Computed values

Q: What does LAK on r2SCAN geometries give for an O atom (bonded to 3 Ga at 1.87 to 2.03 Å) in amorphous multicomponent oxide with In, Ga and Zn cations in a mole ratio of 1:4:1 (quenched structure 4, no defects) (remark: such values missed their lab check; a learned potential made the glass)?
A: The quadrupole coupling C_Q of ¹⁷O is 5.28 MHz.

Q: What does ωB97M-V//r2SCAN+rVV10 give for the reaction Hf(PMe3)* + PMe3(g) → Hf(PMe3)2* at a top Hf atom (originally bonded to 6 F) on amorphous HfOF2 (1.39 nm² cell) (remark: not checked against measurements; a state may be metastable; one site of one small amorphous model)?
A: The reaction energy of the ligand's uptake is -1.18 eV.

Q: What does r2SCAN+rVV10 give for an isolated Ru adatom on Au(111) under 3% biaxial compressive strain (remark: this method missed its lab check on metal adatoms)?
A: The adsorption energy from the free atom (negative if bound) is -3.190 eV.

Q: What does ωB97M-V/SMD//B3LYP-D4 give for NH4⁺-assisted cleavage by F⁻ of the Ge–Si bond in a Ge(SiH3)3-SiH3 cluster representing SiGe in water (3 additional explicit water molecules, 1 M preassociated etchant, direct pathway without adduct formation) (remark: this method missed its lab check)?
A: The Gibbs energy of the reactant complex relative to the separated reactants (25 °C) is 30.6 kJ/mol, the Gibbs energy of the first transition state relative to the separated reactants (Ge-F forms, Ge-O forms and Ge-Si breaks, 25 °C) is 190.1 kJ/mol, the Gibbs energy of the intermediate relative to the separated reactants (with the bond broken and a new group on the center, 25 °C) is 181.6 kJ/mol, the Gibbs energy of the second transition state relative to the separated reactants (H transfer, 25 °C) is 191.3 kJ/mol and the Gibbs energy of the product complex relative to the separated reactants (25 °C) is 69.3 kJ/mol.

Task: estimate the BEEF-vdW on rev-vdW-DF2 geometries result for an ordered monolayer of the phosphonic acid C12H27O3P (R-PO(OH)2 → RPO3H* + ½ H2, R = dodecyl) on (0001) face of bare ruthenium (grafting density 3.97 molecules/nm², 1 per simulation cell) (remark: not checked against measurements).
Answer: reaction energy per molecule (from the uncoated surface and the gas, negative if favourable) -2.29 eV and work function of the uncoated surface 5.23 eV

Task: estimate the r2SCAN+rVV10 result for the band of the Si-O stretch of OH bonded to Si and Zr (one mode per cell) at the reacting site after the step O-SiMe3* + ZrCl4 → O-ZrCl3* + SiMe3Cl (earlier: SiMe3(NMe2) binds at O-H and loses NMe2 as HNMe2) on SiO2(101) (α-cristobalite, 4.9 single silanols/nm²) (cell covering 1.6 square nanometres) (remark: the product may have lower forms).
Answer: mean length of the stretching bonds 1.671 Å and Cartesian force constant between the bond's two atoms (along the bond) 19.4 eV/Å²

Task: estimate the DD-PBE0 on HSE06 geometries result for a defect pair of a vacant O site and Ta replacing Hf in Hf1 O4 Zr1 (Pc, no. 7) (polar orthorhombic phase, Hf and Zr in alternate (001) planes, charge -2, spin 1/2, on the O site with 1 Hf and 2 Zr at a mean 2.11 Å, about C1 symmetry, nucleus: Zr with 6 O at 2.03 to 2.31 Å, 3.06 Å from the atom with the most spin) (remark: hardly checked against measurements for such a metal; the isotropic part lacks core polarization).
Answer: axial ⁹¹Zr hyperfine coupling b (A∥ = a + 2b) -6.42 MHz

Q: What does r2SCAN give for an In atom (bonded to 6 O; 2.92 Å from the defect) at interstitial H (charge +1; as a hydroxyl; nearest metals In at 2.5 Å, In at 2.6 Å, In at 2.8 Å, In at 2.9 Å and Ga at 3.1 Å) in amorphous multicomponent oxide with In, Ga and Zn cations in a mole ratio of 2:3:1 (remark: such values missed their lab check, which had only other elements; a learned potential made the glass)?
A: The quadrupole coupling C_Q of ¹¹⁵In is 140 MHz and the field-gradient asymmetry η is 0.73.

Task: estimate the r2SCAN molecular dynamics result for the recoil ejection of Hf from the surface of reconstructed clean m-HfO2(001) surface, subsequently with O exchanged for 2 Cl (2.8 per nm²) (kick along the outward normal to the Hf atom, which has 4 Hf-O and 2 Hf-Cl bonds to the surface and lies 3.39 Å below the highest atom, 1.06 nm² cell at 0 K, one trajectory after a recoil of 15.22 eV, the departing fragment being the kicked atoms with any ligands that hung on them, less any that have broken away) (remark: may be off, as the trajectory didn't conserve energy well).
Answer: greatest force pulling the departing fragment back 8.53 eV/Å and rise of the departing fragment at the greatest force 0.74 Å

Q: What does rev-vdW-DF2 with HSE06 band edges give for Ce replacing Ge in orthorhombic GeSe (Δμi = 0 for all elements, relative to the elemental phases) (remark: not converged with the cell's size; not checked against measurements)?
A: The formation energy with Fermi level in mid gap is -3.09 eV and the most stable charge with Fermi level in mid gap is 1 e.

Task: estimate the r2SCAN result for an In atom (bonded to 6 O; to 5 O without the defect; 3.78 Å from the defect) at an O vacancy (charge 0; the missing O was bonded to 3 In; nearest metals In at 1.5 Å, In at 1.9 Å, In at 2.7 Å, In at 2.8 Å and Zn at 2.9 Å) in amorphous In-Zn oxide (In:Zn = 5:1) (remark: not checked against measurements; a learned potential made the glass; with the core hole its sign may differ).
Answer: initial-state In 1s binding-energy shift (relative to its element's mean in the defect-free film) 0.51 eV and initial-state In 1s binding-energy shift (relative to the same atom without the defect) 0.14 eV

Task: estimate the LAK on r2SCAN geometries result for an O vacancy holding one H (charge 0; as H on metal; the missing O was bonded to 3 In; nearest metals In at 2.0 Å, In at 2.0 Å, In at 2.3 Å, Zn at 2.8 Å and Zn at 3.0 Å) in amorphous multicomponent oxide with In, Ga and Zn cations in a mole ratio of 4:2:3 (remark: not checked against measurements; a learned potential made the glass; it may ionize in a larger cell; this form is never the stable one in HSE06).
Answer: standard deviation of the whole ESR pattern from In, Ga and H hyperfine splittings 31.6 mT, standard deviation of the whole ESR pattern from In, Ga and H hyperfine splittings (without the nucleus that adds most) 20.2 mT and participation ratio of the spin (as a share of a cell of about 170 atoms) 0.048

Q: What does r2SCAN ΔSCF on HSE06 geometries give for a Si atom (bonded to 4 O at 1.60 to 1.63 Å; 2.9 Å from the defect's centre; 4.3 Å into the amorphous SiO2 from the interface) at an O vacancy (charge +2; 1.9 Å into the amorphous SiO2 from the interface) in a stack of o-Hf0.5Zr0.5O2(100) on a-SiO2 (remark: atoms' shifts narrowly missed their lab check; one small model of the interface; the alloy is an ordered stand-in; includes a wider rearrangement of the stack; atoms move off their sites; the defect has rebonded away from its first site; the frozen core made Si's shifts 12% too large in test molecules)?
A: The core-level Si 2p binding-energy shift (relative to the same atom without the defect) is 0.54 eV.

Task: estimate the PBEsol on r2SCAN geometries result for amorphous Ti42C17N41 with one added Sb atom (seeded in the largest open-volume sites and relaxed, site-averaged) (remark: the same calculation in r2SCAN missed its lab check; a learned potential made the glass; an estimate, as the glass settled further at some sites; some hops end in hardly any well; single hops understate the barrier to diffusion).
Answer: solution energy at the easiest hop's saddle (against bulk Sb) 2.88 eV

Q: What does transition-state theory with Eckart tunneling on PW6B95-D3(BJ)//ωB97X-D3(BJ) give for the gas-phase reaction PtF6 + CH3CH2OH → Pt(CH3CH2O)F5 + HF (remark: the same calculation in ωB97M-V missed its lab check on rates; in ωB97M-V at 300 °C it's limited by collisions, so only an upper bound; overstated, as the saddle lies below the reactants; strong spin-orbit coupling is left out)?
A: The log10 of the rate constant in cm³ molecule⁻¹ s⁻¹ (100 °C, high-pressure limit) is -9.5, the log10 of the rate constant in cm³ molecule⁻¹ s⁻¹ (200 °C, high-pressure limit) is -9.4, the log10 of the rate constant in cm³ molecule⁻¹ s⁻¹ (300 °C, high-pressure limit) is -9.4 and the log10 of the rate constant in cm³ molecule⁻¹ s⁻¹ (400 °C, high-pressure limit) is -9.5.

Task: estimate the PBEsol on rescaled r2SCAN geometries result for the V_C–F complex in C1 Ta2 (P-3m1, no. 164) (remark: not checked against measurements).
Answer: log10 of the vacancies per host atom needed to trap half of the F (100 °C) -17.1, log10 of the vacancies per host atom needed to trap half of the F (400 °C) -10.0 and log10 of the vacancies per host atom needed to trap half of the F (800 °C) -6.7

Q: What does HSE06 on r2SCAN geometries give for K1 O3 Ta1 (Pm-3m, no. 221) (cubic perovskite structure, relaxed shear deformation along [1-10] on (110)) (remark: the same calculation in r2SCAN missed its lab check; in r2SCAN an instability sets in before the peak)?
A: The ideal shear strength (estimated at r2SCAN's peak strain) is 32.2 GPa.

Task: estimate the HSE06 on r2SCAN geometries result for an O atom (bonded to 1 In and 3 Zn; 3.35 Å from the defect) at interstitial H (charge +1; as a hydroxyl; nearest metals Zn at 2.4 Å, In at 2.5 Å, Zn at 2.5 Å, In at 2.6 Å and Zn at 3.0 Å) in amorphous In-Zn oxide (In:Zn = 1:3) (remark: such values missed their lab check; a learned potential made the glass).
Answer: quadrupole coupling C_Q of ¹⁷O 1.03 MHz

Task: estimate the r2SCAN+rVV10 result for a surface O atom (bonded to Al, and to Al of the adsorbate; 0.1 Å below the adsorbate-free surface's top heavy atom) beside intact adsorbed AlCl3 on AlN(10-10) with one OH on each surface Al atom and one H on each surface N atom (adsorbed at a surface density of 1.08 × 10¹⁴ per cm²) (remark: the surface is metastable, as it has a lower form; a bond of the surface opens).
Answer: bond length O-Al 1.69 Å and bond length O-Al (to the adsorbate) 1.70 Å

Task: estimate the PBEsol result for randomly placed B atoms on N sites in TiN (Fm-3m) (2.9 per 100 lattice sites, or 6% of the N sites).
Answer: density 5.44 g/cm³ and volume change from the perfect crystal with as many sites (uncertain by 0.5 points or more) 0.9 %

Q: What does HSE06 give for interstitial O near the a-ZrO2/a-SiO2 interface (amorphous ZrO2 layer, 0.6 Å away from interface 1, bonded to 2 oxygen when the charge is +2, and to 2 silicon and 1 zirconium when it is -2) (remark: one site in one model; includes a wider rearrangement of the stack; the defect moves or rebonds away from this site; not converged with the cell's size; an unsure charge correction; its depth differs with its charge; this method missed its lab check)?
A: The effective correlation energy U (charge -1) is -1.46 eV.

Task: estimate the r2SCAN result for Re replacing Al in Al1 As1 (remark: the spin is unsure).
Answer: unpaired electrons (charge +2) 2, unpaired electrons (charge +1) 1, unpaired electrons (charge 0) 0.0, unpaired electrons (charge -1) 1, local moment on the Re atom (charge +2, in its PAW sphere) 1.51 μB and local moment on the Re atom (charge +1, in its PAW sphere) 0.79 μB

Q: What does LAK on r2SCAN geometries give for an In atom (bonded to 6 O at 2.06 to 2.59 Å) in amorphous ternary oxide containing indium and gallium in a mole ratio of 3 to 1 (quenched structure 7, no defects) (remark: such values missed their lab check, which had only other elements; a learned potential made the glass)?
A: The quadrupole coupling C_Q of ¹¹⁵In is -242 MHz.

Task: estimate the r2SCAN result for Zn2SnO4 (P4122) with Hf on 12.5% of the Zn sites (3.1×10²¹ cm⁻³) (periodic array of neutral dopants, site beside 6 O, at the undoped r2SCAN lattice, site symmetry 1, no spin-orbit coupling) (remark: not checked against measurements; another form is close in energy, and other methods may prefer it).
Answer: calculated mean energy of the lowest impurity band in the gap (above the valence band edge) 0.15 eV, calculated bottom of the lowest impurity band in the gap (above the valence band edge) 0.02 eV, calculated top of the lowest impurity band in the gap (above the valence band edge) 0.26 eV, filling of the lowest impurity band in the gap 100 %, share on Hf of the lowest impurity band in the gap 1 % and share on Hf's neighbors of the lowest impurity band in the gap 9 %

Task: estimate the r2SCAN result for decohesion at a (111) layer of vanadium atoms substituting for iridium in Ir (Fm-3m, no. 225) (Γ_V = 3.91 nm⁻² (1 per 4 primitive 2D cells), cell charge q = 0, cut between atomic planes spaced by 2.22 Å, post-cleavage state with V on the geometry-optimized surface).
Answer: work function (of the face with V) 5.40 eV

Task: estimate the detailed balance with unit sticking on optB88-vdW//rev-vdW-DF2 result for HN(CH3)2/NiAl(100) (Al-terminated) (remark: the same calculation in rev-vdW-DF2 missed its lab check on binding energies).
Answer: log10 of the desorption rate constant in s⁻¹ (200 °C) 2.6, log10 of the desorption rate constant in s⁻¹ (300 °C) 5.1 and log10 of the desorption rate constant in s⁻¹ (400 °C) 6.8

Task: estimate the HISS result for a defect pair of a vacant Ga site and Be replacing Ga in Ga1 N1 (spin state with total moment 1 μB for defect charge +1 and 0 μB for defect charge 0, metastable form of the defect at charge 0) (remark: the same atoms are lower as another defect; from an extrapolated curve; such barriers missed their lab check, and real ones can be far lower).
Answer: classical capture barrier from the configuration-coordinate curves (hole capture at charge 0) 0.72 eV

Task: estimate the LAK with a full core hole on r2SCAN geometries result for an O atom (neighbours Ga at 1.88 Å (which has 5 O), Ga at 2.00 Å (5 O), In at 2.17 Å (6 O)) in amorphous In-Ga-Zn oxide (In:Ga:Zn = 3:1:1) (defect-free, quenched sample 5, 1 eV broadening, energy scale calibrated to ZnO's measured peak) (remark: not checked against measurements; a learned potential made the glass).
Answer: peak cross-section of the O K-edge absorption (1st of 2 peaks) 1.41 Mb and peak cross-section of the O K-edge absorption (2nd of 2 peaks) 0.69 Mb

Task: estimate the RPBE on r2SCAN+rVV10 geometries result for a short-circuited MoN(0001)/Hf0.5Zr0.5O2(001)/MoN(0001) capacitor with a polar Pca2_1 film and Mo-terminated electrodes (8-cation-plane slab with ordered cations, MoN in the NiAs structure epitaxially strained to the slab, atomically abrupt contacts, no domain walls, zero of polarization at cubic fluorite) (remark: the same calculation in r2SCAN+rVV10 missed its lab check; the electrode is strained by up to 8.1%; includes any change in the interface's bonding).
Answer: change in the electron barrier on polarization switching (pointing away from the electrode minus toward it) -0.93 eV

Task: estimate the RPBE//rev-vdW-DF2 result for the dissociation of adsorbed CH3NN into adsorbed CH2NN and H on Pt(111) (remark: not checked against measurements).
Answer: reaction energy (each species adsorbed separately) 0.31 eV

Task: estimate the r2SCAN result for an O atom (bonded to 3 Ga; 2.74 Å from the defect) at interstitial H (charge -1; as H on metal; nearest metals Ga at 1.7 Å, Ga at 1.9 Å, Ga at 2.7 Å, Ga at 3.3 Å and Ga at 3.4 Å) in amorphous ternary oxide containing gallium and zinc in a mole ratio of 5 to 1 (remark: such values missed their lab check; a learned potential made the glass; usually not the lowest form at this charge).
Answer: quadrupole coupling C_Q of ¹⁷O 6.16 MHz and field-gradient asymmetry η 0.11

Task: estimate the rev-vdW-DF2 result for the band of the symmetric Al-Mo stretch of Mo bonded to four Al, two Cl and O (mixed with the motion of the slab's own bonds; Mo-Cl stretch of Cl bonded to Mo; one mode per cell) at the reacting site after the step MoO2Cl2 → MoOCl2* + O* on clean (111) surface of aluminum (cell covering 1.1 square nanometres) (remark: not checked against measurements; the product may have lower forms; less sure, as it couples to atoms that were held).
Answer: infrared intensity (per cell, field normal to the surface) 0.6 km/mol